Calculated properties

ordered RuGe0.25Si0.75 in R3, V(Si)⁰ center, 32-atom cell, from the pure elements / revTPSS (remark: doubtful: it includes the strain energy of another functional's geometry) / E_form: 3.62 eV